Computed values

| Compound | Symmetry | Case | Method | Remark | Result |
|---|---|---|---|---|---|
| IrAl | Pm3̄m, #221 | unsupported Ø 0.96 nm nanowire with [111] axial orientation, made, 28 atoms per unit cell, composition Al₁₄Ir₁₄, T = 300 K, transport along the wire axis | RPBE on rescaled r²SCAN geometries | not checked against measurements; functionals differ widely on its moments; the k-mesh may miscount a channel | ballistic conductance 3.97 G₀; ballistic conductance per cross-sectional area 0.414 ×10¹⁵ S/m²; ratio to the bulk's ballistic conductance per area 1.27; ratio to the bulk's conductivity (at the same constant relaxation time) 0.532 |
| pair of neutral La and Ir atoms in vacuum | - | lowest state identified, atoms colliding head-on, vs. initial relative kinetic energy | scalar-relativistic r²SCAN | not checked against measurements; r2SCAN's free La atom has a configuration that isn't the lowest in ωB97M-V; lacks spin-orbit coupling, which matters here | distance of closest approach (at 1 eV) 1.719 Å; distance of closest approach (at 3 eV) 1.684 Å; distance of closest approach (at 10 eV) 1.595 Å; distance of closest approach (at 30 eV) 1.449 Å; distance of closest approach (at 100 eV) 1.232 Å; distance of closest approach (at 300 eV) 1.012 Å |
| NH₃-mediated Si–Ge bond hydrolysis in Si(GeH₃)(OH)₂–GeH₃ (SiGe cluster model) in water | - | plus 3 explicit H2O, etchant conc. 1 M, proceeding associatively | ωB97M-V/SMD//B3LYP-D4 | this method missed its lab check; in ωB97M-V/SMD it lies below a neighboring minimum, so is no barrier from that side | Gibbs energy of the first transition state relative to the separated reactants (Si-O forms, 25 °C) 54.9 kJ/mol; Gibbs energy of the second transition state relative to the separated reactants (Si-Ge breaks and H transfer, 25 °C) 50.9 kJ/mol |
| orthorhombic Pca2_1 ZrO₂ doped with Sn on 3.12% of the cation sites, with uncompensated vacancies on 3.12% of the O sites | - | fully relaxed, one Zr₃₁SnO₆₂ special quasirandom structure (SQS), single-domain, x_1 along the long axis and x_3 along P, with P referenced to fluorite | DFT-LDA | not checked against measurements | piezoelectric constant e33 -2.02 C/m²; piezoelectric constant e31 -1.39 C/m²; piezoelectric constant e32 -2.08 C/m²; piezoelectric constant e15 -0.24 C/m²; piezoelectric constant e24 0.76 C/m² |
| ligand exchange [VO₂(H₂O)₄]⁺ + H₄SiO₄ → [VO(H₃SiO₄)(OH)(H₂O)₃]⁺ + H₂O in water | - | ligand, in any protonation state: silicate | r²SCAN-D4/SMD//B3LYP-D4 with no outer waters | not checked against measurements, and ωB97M-V/SMD's mean absolute error on binding constants is 8.1 log units | log10 of the equilibrium constant at 25 °C 1.7 |
| amorphous In-Ga mixed oxide with a molar In-to-Ga ratio of 2:1 | - | O atom (bonded to 1 In and 2 Ga; 2.46 Å from the defect) at interstitial H (charge -1; as H on metal; nearest metals Ga at 1.5 Å, Ga at 2.6 Å, Ga at 2.9 Å, In at 2.9 Å and In at 3.3 Å) | HSE06 on r²SCAN geometries | such values missed their lab check; a learned potential made the glass; usually not the lowest form at this charge; includes a lasting rearrangement of the glass | quadrupole coupling C_Q of ¹⁷O 6.00 MHz |
| RuAl | Pm-3m | Mn migration by the vacancy mechanism, on Ru's site, paired with a vacancy of Ru | r²SCAN | - | Bader charge of Mn (in the lowest state) 0.14 e; magnetic moment of Mn (in the lowest state) 3.55 μB; relaxation volume (in the lowest state) 1.1 Å³; shortest Mn-Al distance (in the lowest state) 2.65 Å; shortest Mn-Ru distance (in the lowest state) 2.82 Å |
| SiOCH, modeled as methylated amorphous SiO₂ with 2.8 Si-CH₃ and 1.4 OH per nm² | - | pivalic acid adsorbed, lateral cell area: 1.45 nm² | transition-state theory on r²SCAN+rVV10 | not checked against measurements; one patch of a glass that a learned potential made; the slab may have a lower form | Arrhenius activation energy of molecular desorption (250 °C) 0.79 eV; log10 of the prefactor of molecular desorption in s⁻¹ (250 °C) 17.6; log10 of the rate constant of molecular desorption in s⁻¹ (150 °C) 8.1; log10 of the rate constant of molecular desorption in s⁻¹ (250 °C) 10.0; log10 of the rate constant of molecular desorption in s⁻¹ (350 °C) 11.2; log10 of the rate constant of molecular desorption in s⁻¹ (450 °C) 12.0 |
| amorphous In-Zn mixed oxide with a molar In-to-Zn ratio of 1:1 | - | In atom (with a share of the trapped electrons; neighbours O at 2.16, 2.17 and 2.25 Å; nearest metal In at 2.93 Å; 4.36 Å from the defect) at interstitial H (charge -1; as a hydroxyl; nearest metals Zn at 2.5 Å, In at 2.6 Å, In at 2.7 Å, Zn at 2.8 Å and In at 2.8 Å) | r²SCAN | such values missed their lab check, which had only other elements; a learned potential made the glass; it may ionize in a larger cell; metals trap two of the electrons, and in HSE06 such forms are almost never as stable as charge +1; includes a lasting rearrangement of the glass | quadrupole coupling C_Q of ¹¹⁵In 231 MHz; field-gradient asymmetry η 0.61 |
| alpha-GaN | - | Ga-site W, spin magnetic moments of 0 and 1 μB in charge states +3 and +2, respectively | HISS | such barriers missed their lab check, and real ones can be far lower | Marcus capture barrier (electron capture at charge +3) 0.92 eV; classical capture barrier from the configuration-coordinate curves (hole capture at charge +2) 0.31 eV; Marcus capture barrier (hole capture at charge +2) 0.31 eV |
| alpha-Al2O3 | R-3c | vacancy of Al, charge -1, spin 1, about C1 symmetry, nucleus: O with 3 Al at 1.87 to 1.94 Å, with the most spin, mean of 2 alike | PBEsol on HSE06 geometries | - | isotropic ¹⁷O hyperfine coupling a -14.0 MHz; axial ¹⁷O hyperfine coupling b (A∥ = a + 2b) -44.2 MHz; quadrupole coupling eQVzz/h of ¹⁷O -8.34 MHz; net spin on the atom (in its Voronoi cell) 0.574 electrons |
| a single Ta adatom on monolayer 1T-HfS2 | - | unreacted with the surface | HSE06+D3(BJ)//r²SCAN+rVV10 | the same calculation in r2SCAN+rVV10 missed its lab check | binding energy against the free atom (positive if bound) 5.21 eV |